According to the learned potential PET-MAD, at its own relaxed structure and not DFT's, F2HgO2Th3 (No. 156) has a V_0 (MLIP-relaxed structure) of 20.99 Å^3/atom, a formation energy from a machine learning potential at its own optimized geometries of -2.781 eV per atom and an energy relative to competing phases from a machine-learning potential at its own optimized geometries of 280 meV/atom.

According to the learned potential PET-MAD, at its own relaxed structure and not DFT's, hafnium iridium silicide (Hf6Ir16Si7) (No. 225) has a V_0 (MLIP-relaxed structure) of 15.05 Å^3/atom, a formation energy from a machine learning potential at its own optimized geometries of -0.933 eV per atom and an energy relative to competing phases from a machine-learning potential at its own optimized geometries of 37 meV/atom.

At the the learned potential PET-MAD, at its own relaxed structure and not DFT's level, K3LuO6Te (No. 149) shows a V_0 (MLIP-relaxed structure) of 15.94 Å^3/atom, a formation energy from a machine learning potential at its own optimized geometries of -1.965 eV per atom and an energy relative to competing phases from a machine-learning potential at its own optimized geometries of 143 meV/atom.

At the the learned potential PET-MAD, at its own relaxed structure and not DFT's level, Sr2TaWO6 (C2/m) shows a V_0 (MLIP-relaxed structure) of 12.83 Å^3/atom, a formation energy from a machine learning potential at its own optimized geometries of -2.883 eV per atom and an energy relative to competing phases from a machine-learning potential at its own optimized geometries of 152 meV/atom.